Calculated properties

Within r²SCAN on HSE06 geometries, F at an interstitial site adjacent to O at an interstitial site in silicon (Si) (charge 0, spin 1/2, about Cs symmetry, nucleus: Si with 4 Si at 2.34 to 2.36 Å, 5.39 Å from the atom with the most spin, mean of 2 alike) (remark: this charge is never the stable one; the isotropic part lacks core polarization) is found to have an isotropic ²⁹Si hyperfine coupling a of -54.5 MHz and an axial ²⁹Si hyperfine coupling b (A∥ = a + 2b) of -3.18 MHz.
Within r²SCAN on HSE06 geometries, a vacancy on the C sublattice in 4H-silicon carbide (4H polytype, charge -1, spin 1/2, on the quasi-cubic site of C, about Cs symmetry, nucleus: Si with 4 C at 1.88 to 1.90 Å, 3.11 Å from the atom with the most spin, mean of 2 alike) (remark: the isotropic part lacks core polarization) is found to have an isotropic ²⁹Si hyperfine coupling a of -28.1 MHz and an axial ²⁹Si hyperfine coupling b (A∥ = a + 2b) of -2.59 MHz.